Simulation summary

Compound, Case, Method, Remark, Result
N-for-Si substitution near the SiO2/Si(001) interface, "2.9 Å into Si from interface 2, 4-fold Si-coordinated site", hybrid DFT (HSE06), one site in one model; this method missed its lab check, vertical CTL (0 → -1) referenced to the Si VBM 1.12 eV; Franck-Condon relaxation energy in charge state -1 after the vertical transition from 0 0.26 eV; vertical CTL (-1 → 0) referenced to the Si VBM 0.54 eV; Franck-Condon relaxation energy in charge state 0 after the vertical transition from -1 0.32 eV; ΔQ (0/-1) 2.3 amu^½ Å
an O vacancy near the interface of Hf0.5Zr0.5O2/SiO2 on Si(001), "1.7 Å into the amorphous Hf0.5Zr0.5O2 from interface 2, the first interface of SiO2 with Hf0.5Zr0.5O2, at a site bonded to 3 Hf", hybrid DFT (HSE06), one site in one model; a metastable level; not converged with the cell's size; a lower structure may be missing; this method missed its lab check; includes rebonding, vertical CTL (+2 → +1) referenced to the Si VBM 2.08 eV; Franck-Condon relaxation energy in charge state +1 after the vertical transition from +2 1.36 eV; ΔQ (+2/+1) 9.3 amu^½ Å
near-interface O vacancy in Al2O3/Si(001), "interface 2: lower (001) Si face in contact with Al2O3, site 0.5 Å inside a-Al2O3, coordinated by 1 Al + 1 Si", hybrid DFT (HSE06), one site in one model; a metastable level; includes a wider rearrangement of the stack; not converged with the cell's size; a lower structure may be missing; this method missed its lab check; includes rebonding, vertical CTL (+2 → +1) referenced to the Si VBM 1.02 eV; Franck-Condon relaxation energy in charge state +1 after the vertical transition from +2 0.51 eV; vertical CTL (+1 → +2) referenced to the Si VBM 0.03 eV; Franck-Condon relaxation energy in charge state +2 after the vertical transition from +1 0.49 eV; ΔQ (+2/+1) 5.6 amu^½ Å
Si vacancy near the interface of a ZrO2/SiO2 stack on Si(001), "on the Si side, 7.2 Å from interface 1 (SiO2 on the top (001) face of Si), site with 4 Si nearest neighbors", hybrid DFT (HSE06), one site in one model; a nearby site is lower; a lower state of another sort isn't counted; the defect moves or rebonds away from this site; this method missed its lab check; includes rebonding, vertical CTL (0 → -1) referenced to the Si VBM 0.98 eV; Franck-Condon relaxation energy in charge state -1 after the vertical transition from 0 0.46 eV; vertical CTL (-1 → 0) referenced to the Si VBM 0.34 eV; Franck-Condon relaxation energy in charge state 0 after the vertical transition from -1 0.18 eV; ΔQ (0/-1) 9.9 amu^½ Å